Calculated properties

* gaseous W(CH3CH(CH3)O)Br4: ωB97X-D3(BJ) molecular dipole moment 5.19 D
* gaseous Mo(CH2CHCH2)3(N(CH3)2): ωB97X-D3(BJ) molecular dipole moment 0.82 D
* gaseous RuO(NH2)F3: ωB97X-D3(BJ) molecular dipole moment 3.65 D
* gaseous MoCl2F3: ωB97X-D3(BJ) molecular dipole moment 0.32 D